| crystal | space group | theory | result | experiment |
|---|---|---|---|---|
| CoPbCs2Br6 | C2/m, no. 12 | r²SCAN+U+rVV10 shifted to the HSE06 gap | refractive index at 589 nm in a direction 10° from the b axis 1.93; refractive index at 589 nm in a direction 15° from the a axis 1.93; principal index of refraction at λ = 589 nm with vibration direction 5° from c 2.01 | - |
| YNa2SbTe4 | P2/m, no. 10 | r²SCAN+rVV10 shifted to the HSE06 gap | 589 nm index of refraction with vibration direction nearly normal to (001) 3.66; refractive index at 589 nm in a direction 4° from the a axis 4.92; real part of the refractive index for E ∥ b at 589 nm 5.10 | - |
| orpiment (diarsenic trisulfide) | - | r²SCAN+rVV10 shifted to the HSE06 gap | real part of the refractive index for E ∥ b at 589 nm 2.70; n_a(589 nm) 2.86; refractive index n for 589 nm light polarised normal to (001) 3.12 | refractive index = 2.4 (orpiment, at 589 nm, least principal value) |
| BiLaO3 | R3c, no. 161 | r²SCAN shifted to the HSE06 gap | RI at 589 nm (polarization ⊥ c) 2.31; refractive index n in the crystallographic c direction at λ = 589 nm 2.28 | - |
| MoCr2YO6 | R3, no. 146 | r²SCAN+U shifted to the HSE06 gap | RI at 589 nm (polarization ⊥ c) 2.30; refractive index n in the crystallographic c direction at λ = 589 nm 2.29 | - |
| Na3SrB5O10 | P-1 | r²SCAN shifted to the HSE06 gap | refractive index at 589 nm in a direction 44° from the b axis 1.54; refractive index (589 nm, nearly ⊥ bc plane) 1.56; principal index of refraction at λ = 589 nm with vibration direction 36° from c 1.59 | - |
| NpSrRb2O4 | P2/m, no. 10 | r²SCAN shifted to the HSE06 gap | principal index of refraction at λ = 589 nm with vibration direction 39° from c 1.80; refractive index at 589 nm in a direction 21° from the a axis 1.91; real part of the refractive index for E ∥ b at 589 nm 1.94 | - |
| VBa2O4 | I4/mmm, no. 139 | r²SCAN+U shifted to the HSE06 gap | RI at 589 nm (polarization ⊥ c) 2.12; refractive index n in the crystallographic c direction at λ = 589 nm 2.27 | - |